Rb₂Y₂PaSe₆ (rubidium yttrium protactinium selenide) (C2/m) by r2SCAN+rVV10 → Pa-projected spin moment magnitude from a calculation with spin-orbit coupling 0.88 μB, total spin magnetic moment with spin-orbit coupling 0.93 μB per formula unit